Calculations on monoclinic SrCa₃Hg₈ (space group Cm, no. 8) with PET-OMAD-S (machine-learned potential) yield a heat of formation of -0.55 eV atom⁻¹. Calculations on hexagonal TaPdGe (space group P-62m, no. 189) with hybrid DFT (HSE06) (remark: doubtful: it includes the strain energy of another functional's geometry) yield a heat of formation of -0.46 eV atom⁻¹. With DFT-PBEsol, we obtain for cubic Ba₂AlBiO₆ (space group Fm-3m, no. 225) a heat of formation of -2.31 eV atom⁻¹. Calculations on triclinic ZnCd₃As₄P₄ (space group P1, no. 1) with DFT (r2SCAN) yield a heat of formation of -0.15 eV atom⁻¹. With r²SCAN+rVV10, we obtain for YSc2In3N6 (space group P3m1) a heat of formation of -1.08 eV atom⁻¹. With PET-MAD-S 1.6 (machine-learned potential), we obtain for tetragonal NaIF (space group I4/mmm, no. 139) a heat of formation of -1.81 eV atom⁻¹. Calculations on trigonal Mg₆Pd₂Ga (space group P-3m1, no. 164) with r²SCAN+SOC yield a heat of formation of -0.36 eV atom⁻¹. With hybrid DFT (HSE06), we obtain for triclinic LuMoO₄Br (space group P-1, no. 2) a heat of formation of -2.46 eV atom⁻¹. Calculations on orthorhombic CdBe₃S₃Se (space group Pmm2, no. 25) with DFT (r2SCAN) yield a heat of formation of -1.00 eV atom⁻¹. Calculations on Sr2P (space group Pnnm) with DFT-PBEsol yield a heat of formation of -0.83 eV atom⁻¹. With PET-OMat-S (machine-learned potential), we obtain for MoCoRh5Al (space group Pmmm) a heat of formation of -0.35 eV atom⁻¹. Calculations on tetragonal ZrV (space group P4/nmm, no. 129) with PET-OMAD-S (machine-learned potential) yield a heat of formation of 0.10 eV atom⁻¹.